compound  symmetry  case  functional  remark  result
amorphous InGaZnO4  -  O atom (neighbours Zn at 1.85 Å (which has 3 O), Ga at 1.92 Å (4 O), Zn at 2.14 Å (4 O), In at 2.41 Å (6 O); 1.92 Å from the defect) at an O vacancy (charge +2; the missing O was bonded to 1 Ga and 2 Zn; nearest metals Zn at 2.0 Å, Zn at 2.0 Å, Ga at 2.6 Å, Ga at 2.9 Å and In at 3.7 Å), 1 eV broadening, energy scale calibrated to ZnO's measured peak  r²SCAN with a full core hole  such values missed their lab check; a learned potential made the glass; includes a lasting rearrangement of the glass  O K-edge absorption onset at a cross section of 0.25 Mb 531.92 eV; O K-edge XAS centroid (528–548 eV) 538.80 eV; O K-edge XAS peak position (1st of 3 peaks) 533.3 eV; E$_{peak}$ (O K-edge XAS, 2nd of 3 peaks) 537.6 eV; O K-edge XANES peak position (peak 3 of 3) 543.2 eV
unsupported single-layer h-BN containing one N monovacancy (V_N) with a single B atom on it  -  the relaxed defect's two sides differ, and one is called the upper, where it lands from below  HSE06-D3(BJ) on r²SCAN+rVV10 geometries  -  computed E$_{LUMO}$ − E$_{HOMO}$ at Γ (71 sheet atoms per periodic cell) 2.84 eV
the reaction Al(iPr-amd)I2* → AlI2* + iPr-amd* on Al-terminated θ-CuAl2(001)  -  iPr-amd: N,N'-diisopropylacetamidinate  r²SCAN+rVV10//rev-vdW-DF2  this method puts whole depositions too far uphill  energy change of the surface reaction, each species adsorbed on its own -0.18 eV
gas-phase reaction NbF5(py) → NbF5 + pyridine  -  py: pyridine  PBE0-D3(BJ)  not checked against measurements  ΔH$_{diss}$(298 K) of the bond 119.6 kJ/mol; entropy of reaction, ΔS$_{rxn}$ (T = 298 K, P = 1 bar) 164 J/(mol K)
bare GaN(10-10)  -  C atom (in CH3; bonded to 3 H, and to Ga of the surface) of reacted SiMe3(NMe2) (split into C4H12NSi (on Ga and N) and CH3 (on Ga)), coverage 1.01 per nm²  PBEsol ΔSCF on r²SCAN+rVV10 geometries  not checked against measurements; other products may be lower  C 1s binding energy shift vs. C bound to 3 H and Si in gas-phase DMATMS -0.99 eV
amorphous mixed oxide of indium, gallium and zinc in the atomic proportions 1:3:6  -  O atom (bonded to 1 In and 2 Zn at 1.92 to 2.04 Å), pristine, quenched model 4  LAK on r²SCAN geometries  such values missed their lab check; a learned potential made the glass  ¹⁷O quadrupole coupling C_Q (eQV_zz/h) 3.39 MHz
clean Si(111)-2×2 with adatoms  -  band of the Si-Si stretch of SiH2 bonded to two Si (mixed with the Si-Si stretch of SiH3 bonded to Si; motion of the slab's own bonds; one mode per cell) at the reacting site after the step Si2H6(g) → Si2H5* + H* (at an adatom and the nearest rest atom (bare Si and bare Si)), 1.5 nm² cell  rev-vdW-DF2  the product may have lower forms  average length of the bonds undergoing the stretching vibration 2.357 Å
SiZr$_2$  I4/mcm  point defect C$_{i}$  r2SCAN meta-GGA  -  ΔV$_{rel}$, 192-site supercell 10.6 Å³; separation between the defect atom and its nearest Zr neighbour 2.11 Å
Sn(NMe2)4 adsorbed on bare Ir(111)  -  coverage 0.98 per nm², reacted: split into SnC6H18N3 (on Ir) and C2H6N (on Ir), 1 Sn-N bond opened  vdW-DF2  the same calculation in r2SCAN+rVV10 missed its lab check; other products may be lower  energy change on reactive adsorption of the gas-phase molecule (negative if exothermic) -3.00 eV
polar orthorhombic (Pca21) HfO$_2$ with Al on 6.25% of the cation sites and compensating vacancies on 1.56% of the O sites  -  polar-phase (001) in-plane lattice, ε$_∥$ = +2%, this phase in its lowest-energy epitaxial orientation, single quasirandom Hf$_{30}$Al$_2$O$_{63}$ supercell  HSE06 on r²SCAN+rVV10 geometries  not checked against measurements  total energy relative to the ferroelectric orthorhombic (Pca2_1) film -10.5 meV per formula unit
SiO$_2$(101) (α-cristobalite, OSiMe3: 2.4 nm⁻², OH: 2.4 nm⁻²)  -  surface C atom (bonded to 3 H, and to F of the adsorbate; 1.5 Å above the adsorbate-free surface's top heavy atom) beside reacted ClF3 (split into CH3Cl (with CH3 from the slab, with no bond to the surface), CH3F (with CH3 from the slab, with no bond to the surface) and 2 × F (on Si)), coverage = 0.61/nm2  HSE06 ΔSCF on r²SCAN+rVV10 geometries  its lab check passed, but had no case like this; one of several forms of this termination; other products may be lower  C 1s binding energy (referenced to the vacuum level of the adsorbate-free surface, calibrated to one measured line) 292.12 eV
aqueous-phase deprotonation reaction [Pt(NH$_3$)$_2$(H$_2$O)$_2$]²⁺ → [Pt(NH$_3$)$_2$(OH)(H$_2$O)]⁺ + H⁺  -  -  ωB97M-V/C-PCM//B3LYP-D4 with no outer waters and a literature proton hydration energy  the same calculation in ωB97M-V/SMD missed its lab check  −log K$_a$ at 25 °C -0.9
antipolar orthorhombic (Pbca) Hf0.5Zr0.5O2 with In on 6.25% of the cation sites and Ta on 6.25% of the cation sites  -  stress-free, one quasi-random Hf14Zr14In2Ta2O64 cell  GGA-PBEsol  not checked against measurements  computed band gap E$_g$ (counting any defect levels) 3.70 eV
hydrogen-passivated (2×1) reconstruction of the silicon (001) surface, outside the reaction site  -  reaction Br* + H* → HBr(g) (recombinative desorption) at the two atoms of one dimer (Si-Br and Ge-H), 2.36 nm² slab cell  r²SCAN+rVV10  -  ΔE$_{ZPE}$ of the reaction, with the products at infinite separation -0.08 eV
AlN(10-10), with one F on each top Al and one H on each top N, after replacing 4.3 N per nm² by 3 F each  -  lateral cell area of 0.93 nm²  r²SCAN+rVV10  a rebuilt layer, which a real surface needn't reach; from a provisional projection  average ICOHP(F–Al) (added F bound to 2 Al, one or more of which sit over 0.6 Å above it) -5.04 eV; F–Al bond order ⟨ICOBI⟩ for added F with 2-fold Al coordination and at least one bonded Al more than 0.6 Å above it 0.37
monoclinic HfO$_2$($\bar{1}$11) with hydroxyl coverages of 2.3 OH/nm² (terminal) and 2.3 OH/nm² (bridging)  -  reaction O-Hf(C5H5)(NMe2)2* + O → O-Hf(C5H5)(NMe2)(NMeCH2)* + OH (hydrogen abstraction by a radical; following O-H* + HfCp(NMe2)3 → O-Hf(C5H5)(NMe2)2* + HNMe2; the grafted Hf is bonded to two O of the surface), 1.31 nm² slab cell  HSE06-D3(BJ)//r²SCAN+rVV10  not checked against measurements  reaction energy from separated reactants to separated products -0.76 eV